Calculated properties

When an O atom (bonded to 2 In and 2 Zn; 3.22 Å from the defect) at an O vacancy holding two H (charge 0; as two H on metals; the missing O was bonded to 2 In, 1 Ga and 1 Zn; nearest metals Zn at 2.0 Å, Ga at 2.4 Å, In at 2.5 Å, In at 2.5 Å and Ga at 3.3 Å) in amorphous InGaZnO4 of low density (4.75 g/cm³) is calculated with DFT-r2SCAN (remark: such values missed their lab check; a learned potential made the glass), the ¹⁷O C_Q is 2.46 MHz and the electric-field-gradient (EFG) asymmetry η is 0.61.